Simulation summary

Compound & Space group & System & Method & Remark & Result & experiment \\
\hline
ZrWN2 & P-6m2 & neutral missing nitrogen atom (next to 3 W and 2 Zr), supercell size: 32 atoms & PBEsol & - & average outward relaxation of the first-neighbor shell around the defect 0.057 Å; largest host-atom relaxation distance 0.138 Å & - \\
ordered Sn0.5Ge0.5Bi2Se4 & Cm & sheet, 1L & r2SCAN+D3(BJ) & doubtful: the k-points may have missed a band edge, or a crossing of bands & IP 5.83 eV & - \\
SbIn2Bi3 & P-6m2 & - & PBE & - & electronic density of states near the Fermi level (within about 0.4 eV) 0.570 states/eV per atom & - \\
CaMgHf2P4 & P4/mmm & neutral calcium antisite on the magnesium site, 64-atom supercell, referenced to the pure elements & r²SCAN & - & E_f -1.19 eV & - \\
PtP2SnSe6 & C2 & - & PBE & - & directional harmonic mean hole mass ⟨1/mh*⟩⁻¹ 2.102 m_e & - \\
ordered In0.5Ga0.5AlO3 & R3 & neutral aluminum antisite on the gallium site, 40-atom supercell, referenced to the pure elements & PBEsol & - & E_f -2.93 eV & - \\
alpha-titanium & - & substitutional hafnium, +1.6% (0001) epitaxial strain, dopant fraction 1/36 & WC & - & electronic density of states near the Fermi level (within about 0.4 eV) 1.207 states/eV per atom & - \\
MoCo2B4 & - & (001) film, thickness ≈ 12 Å, Fe substituted for the outermost Co & PBEsol & - & avg. NN distance rNN 1.933 Å; thickness d from the bottommost to the topmost atom 10.73 Å; nearest-neighbour distance from a substitution site to the rest of the slab 2.017 Å & - \\
WHf3Se8 & Pmm2 & sulfur-on-selenium substitution (site 2 of 4), substitution level 1/16 & r2SCAN+D3(BJ) & - & electronic density of states near the Fermi level (within about 0.4 eV) 0.325 states/eV per atom & - \\
Te (tellurium) & C2 & - & r2SCAN+D3(BJ) & - & bulk modulus 22 GPa & Te (trigonal, P3121): bulk modulus = 22 GPa \\
AlBN2 & Pm & carbon-on-nitrogen substitution (4-fold site), substitution level 1/16 & r²SCAN & - & lattice parameter along the a axis 3.175 Å; lattice constant b 2.803 Å; length of lattice vector c 4.516 Å; doped-site bond distance d_avg, averaged over the 2 nearest neighbours 1.668 Å; relative variation of the volume per atom 1.959 % & - \\
Ru2Al3 & I4/mmm & zinc-on-aluminum substitution (next to 9 Al and 5 Ru), substitution level 1/15 & PET-OMat-S (machine-learned potential) & - & ΔE_sub 1.33 eV & - \\
ordered Sb2Te0.25SeS1.75 & Pm & - & LDA & - & electron effective mass 0.31 m_e & - \\
layered lithium cobalt oxide & - & lead-on-cobalt substitution, substitution level 1/7 & PBEsol & - & largest single-site spin moment (m_max) 0.134 μ_B & - \\
K2Y2S3O & Pm & - & MACE-MPA-0 (machine-learned potential) & - & polycrystalline shear wave velocity 2.872 km s⁻¹; θD from the mean sound velocity 327.3 K & - \\
PdAuSn8 & C2 & bismuth-on-tin substitution (site 1 of 2), substitution level 1/24 & PBE & doubtful: it includes the strain energy of another functional's geometry & ΔE_sub 0.20 eV & - \\
SiGe2N4 & P21/m & (010) surface, 7.6 Å film & r²SCAN & - & computed min. direct gap 1.370 eV & - \\
Ru (ruthenium) & Fm-3m & substitutional iron, substitution level 1/27 & SevenNet-l3i5 (machine-learned potential) & - & ΔE_sub 0.90 eV & - \\
ordered Sn0.25Ge0.375Si0.375 & P1 & neutral missing silicon atom (site 3 of 3), 32-atom supercell, referenced to the pure elements & r²SCAN & doubtful: it includes the strain energy of another functional's geometry & E_f 2.38 eV & - \\
MnSe (manganese selenide) & P63/mmc & (10-10) facet, t_film = 6.5 Å & PBEsol & not the ground state & electronic density of states near the Fermi level (within about 0.2 eV) 0.554 states/eV per atom; electron spin polarization in an energy window around EF 12.02 %; largest single-site spin moment (m_max) 3.660 μ_B & - \\
Ga8Se5S3 & P1 & Cl substituting for S (site 2 of 3), 1 in 6 & LDA & doubtful: it includes the strain energy of another functional's geometry & ΔE_sub 0.86 eV & - \\
rhombohedral bismuth selenide & - & - & LDA & doubtful: the gap is so narrow that the bands may be inverted & electron effective mass 0.11 m_e & electron mass = 0.15 m_e (trigonal, density-of-states) \\
Ag3In2BiO6 & C2/m & - & PBE+D3(BJ) & doubtful: it includes the strain energy of another functional's geometry & formation energy per atom -0.98 eV atom⁻¹ & - \\
monoclinic zirconia & - & nitrogen-on-oxygen substitution (4-fold site), 12.5% N-doped & LDA & - & total spin moment ms of the cell 1 μ_B; largest single-site spin moment (m_max) 0.715 μ_B & - \\
YNbO4 (yttrium niobate) & P2/c & - & PBEsol & without LO-TO splitting & maximum zone-center phonon frequency (no LO-TO splitting) 794 1/cm & YNbO4 (M fergusonite (monoclinic), C2/c): highest zone-centre phonon = 832 cm⁻¹ (Raman-active modes only, Raman spectroscopy) \\
SiC (silicon carbide) & P63/mmc & (10-10) facet, t_film = 4.9 Å & LDA & - & IP 5.93 eV & SiC (phase not stated): ionisation energy = 6.5 eV (approximate value) \\
wurtzite CdO & P63mc & (10-10) surface, 6.3 Å film & r²SCAN & - & IP 6.06 eV & - \\
MoSSe & P3m1 & sheet, 1L & PBE+D3(BJ) & doubtful & IP 5.24 eV & - \\
PtNiAg2Al6 & Cm & silicon-on-aluminum substitution (next to 3 Ag, 6 Al, 1 Ni and 1 Pt), 8.33% Si-doped & LDA & - & electronic density of states near the Fermi level (within about 0.4 eV) 0.235 states/eV per atom & - \\
Y2CuGa8 & Cmmm & germanium-on-gallium substitution (site 2 of 3), substitution level 1/24 & r²SCAN & - & lattice parameter along the a axis 6.066 Å; lattice constant b 6.096 Å; length of lattice vector c 10.91 Å; doped-site bond distance d_avg, averaged over the 12 nearest neighbours 3.039 Å; relative variation of the volume per atom 0.241 % & - \\
Y2HfGeO7 & Cm & (010) facet, t_film = 9.3 Å & PBEsol & - & IP 5.78 eV & - \\
TiTaC2 & R-3m & - & PBEsol & - & electronic density of states near the Fermi level (within about 0.2 eV) 0.290 states/eV per atom & - \\